First-principles data

| Crystal | System | Functional | Remark | Isotropic ⁶⁹Ga hyperfine coupling a [MHz] | Axial ⁶⁹Ga hyperfine coupling b (A∥ = a + 2b) [MHz] |
|---|---|---|---|---|---|
| wurtzite gallium mononitride | Zn–Zn complex (Zn$_{Ga}$–Zn$_{Ga}$), charge 0, spin 1, about Cs symmetry, nucleus: Ga with 4 N at 1.93 to 1.95 Å, 1.93 Å from the atom with the most spin | HSE06 | probably depends on the cell's size; the isotropic part lacks core polarization | -55.1 | -0.62 |
| monoclinic gallia | S–S complex (S$_{O}$–S$_{O}$), charge +1, spin 1/2, on the O site with 3 Ga at a mean 1.91 Å and the O site with 3 Ga at a mean 1.91 Å, about Ci symmetry, nucleus: Ga with 5 O at 1.93 to 2.09 Å and 1 S at 2.36 Å, 2.36 Å from the atom with the most spin, mean of 2 alike | r²SCAN on HSE06 geometries | this charge is never the stable one; the isotropic part lacks core polarization; in a test radical the isotropic part was over 25% off the all-electron value | 206 | 15.7 |
| 3C-gallium monophosphide | Si–O complex (Si$_{Ga}$–O$_{P}$), charge +1, spin 1/2, about Cs symmetry, nucleus: Ga with 4 P at 2.36 to 2.37 Å, 3.78 Å from the atom with the most spin, mean of 2 alike | HSE06 | this charge is never the stable one; the isotropic part lacks core polarization | 72.9 | 3.66 |